DFT results

Formula & Symmetry & Theory & Computed E$_{g}$ [eV] \\
\hline
cubic Li$_{2}$Zn$_{3}$ & P4$_{1}$32 & DFT (r2SCAN) & 0.00 \\
pyrochlore Lu2Hf2O7 & Fd-3m & hybrid DFT (HSE06) & 4.29 \\
cubic MgCr$_{2}$Se$_{4}$ & Fd$\bar{3}$m & DFT (r2SCAN) & 1.17 \\
hexagonal MnCoSi & P$\bar{6}$2m & DFT (r2SCAN) & 0.00 \\